First-principles data

| Crystal | System | Functional | Remark | Nuclear quadrupole coupling constant (NQCC) of gallium-69 [MHz] | Voronoi spin population of the atom [electrons] |
|---|---|---|---|---|---|
| monoclinic Ga2O3 | (Ca_Ga–V_O) defect complex, charge 0, spin 1/2, on the O site with 3 Ga at a mean 1.91 Å and the Ga site with 6 O at a mean 2.00 Å, about C1 symmetry, nucleus: Ga with 3 O at 1.83 to 1.86 Å, with the most spin | PBEsol on HSE06 geometries | this charge is never the stable one | 29.3 | 0.393 |
| hexagonal GaN | (Fe_Ga–N_i) defect complex, charge +2, spin 2, about C1 symmetry, nucleus: Ga with 4 N at 1.93 to 1.97 Å, 3.19 Å from the atom with the most spin | r2SCAN on HSE06 geometries | may be spin-contaminated | 7.94 | 0.009 |